gaseous W(CO)4, name: tetracarbonyltungsten by PBE0-D3(BJ)//ωB97X-D3(BJ) (remark: not checked against measurements) → vertical IP 8.32 eV, adiabatic ionisation potential (AIP) 8.23 eV, EA_v 1.85 eV, EA (adiabatic) 2.03 eV, anion vertical detachment energy 2.12 eV
gaseous OsOF3, name: trifluorooxoosmium by ωB97M-V//ωB97X-D3(BJ) (remark: not checked against measurements) → vertical IP 11.52 eV, adiabatic ionisation potential (AIP) 10.66 eV, EA_v 3.10 eV, EA (adiabatic) 3.52 eV, anion vertical detachment energy 3.89 eV
gaseous ZrEtCl, name: chloro(ethyl)zirconium by CCSD(T)//ωB97X-D3(BJ) (remark: not checked against measurements; a ground state's spin is unsure) → vertical IP 6.51 eV, adiabatic ionisation potential (AIP) 6.34 eV, EA (adiabatic) 0.99 eV
gaseous Sn(OH)2, name: dihydroxotin by r2SCAN-D4//ωB97X-D3(BJ) (remark: not checked against measurements) → vertical IP 9.64 eV, adiabatic ionisation potential (AIP) 9.27 eV, EA_v 0.38 eV, EA (adiabatic) 0.60 eV, anion vertical detachment energy 0.91 eV
gaseous SiH2Me, name: dihydrido(methyl)silicon by CCSD(T)//ωB97X-D3(BJ) (remark: not checked against measurements) → vertical IP 8.20 eV, adiabatic ionisation potential (AIP) 7.36 eV, EA_v 0.59 eV, anion vertical detachment energy 1.63 eV
gaseous ZrF(OH)2, name: fluorodihydroxozirconium by PBE0-D3(BJ)//ωB97X-D3(BJ) (remark: not checked against measurements) → vertical IP 7.08 eV, adiabatic ionisation potential (AIP) 6.80 eV, EA_v 0.30 eV, EA (adiabatic) 0.41 eV, anion vertical detachment energy 0.70 eV
gaseous tfac, name: the neutral radical of the trifluoroacetylacetonato ligand by r2SCAN-D4//ωB97X-D3(BJ) (remark: not checked against measurements) → vertical IP 9.72 eV, adiabatic IE with rearrangement upon ionization 8.96 eV, EA_v 3.13 eV, anion vertical detachment energy 3.66 eV
gaseous WO2(OiPr)2, name: diisopropoxodioxotungsten by ωB97M-V//ωB97X-D3(BJ) (remark: not checked against measurements) → vertical IP 10.34 eV, adiabatic ionisation potential (AIP) 9.73 eV, EA (adiabatic) 0.95 eV, anion vertical detachment energy 2.24 eV
gaseous NbO(NH2)3, name: triamidooxoniobium by ωB97M-V//ωB97X-D3(BJ) (remark: not checked against measurements; a structure keeps a stray imaginary mode) → vertical IP 8.99 eV, adiabatic ionisation potential (AIP) 8.79 eV, EA (adiabatic) 0.12 eV
gaseous InMe(vinyl), name: methyl(vinyl)indium by PBE0-D3(BJ)//ωB97X-D3(BJ) (remark: not checked against measurements) → vertical IP 6.93 eV, adiabatic ionisation potential (AIP) 5.87 eV, EA_v 0.84 eV, EA (adiabatic) 1.31 eV, anion vertical detachment energy 1.58 eV
gaseous SnCl2(thf), name: dichloro(tetrahydrofuran)tin by r2SCAN-D4//ωB97X-D3(BJ) (remark: not checked against measurements) → vertical IP 8.88 eV, adiabatic ionisation potential (AIP) 8.39 eV, electron affinity (adiabatic, anion in loosely held pieces) 1.10 eV, anion VDE (anion is a weakly bound complex of fragments) 1.99 eV
gaseous Zr(OH)4, name: tetrahydroxozirconium by B2GP-PLYP-D3(BJ)//ωB97X-D3(BJ) (remark: not checked against measurements) → vertical IP 11.06 eV, adiabatic ionisation potential (AIP) 10.40 eV
gaseous ZnMe(iBu), name: isobutyl(methyl)zinc by ωB97M-V//ωB97X-D3(BJ) → vertical IP 8.91 eV
gaseous AlH2Br, name: bromodihydridoaluminium by PBE0-D3(BJ)//ωB97X-D3(BJ) → vertical IP 10.46 eV, adiabatic ionisation potential (AIP) 10.22 eV
gaseous TeBr4, name: tellurium tetrabromide by PBE0-D3(BJ)//ωB97X-D3(BJ) (remark: not checked against measurements) → vertical IP 9.43 eV, adiabatic ionisation potential (AIP) 9.13 eV, EA_v 2.17 eV, EA (adiabatic) 3.53 eV, anion vertical detachment energy 4.25 eV
gaseous SiF3(NEtMe), name: (ethylmethylamino)trifluorosilane by PBE0-D3(BJ)//ωB97X-D3(BJ) (remark: not checked against measurements) → vertical IP 9.24 eV, adiabatic ionisation potential (AIP) 8.65 eV